DFT results

| Crystal | Space group | Theory | N 2p PDOS per atom integrated over occupied states | Centre of gravity of the occupied N 2p states with respect to the top of the valence band [eV] | S 3p PDOS per atom integrated over occupied states | Centre of gravity of the occupied S 3p states with respect to the top of the valence band [eV] |
|---|---|---|---|---|---|---|
| C10H11NO2S | P-1 | r2SCAN+rVV10 | 2.9 | -4.19 | 3.9 | -2.55 |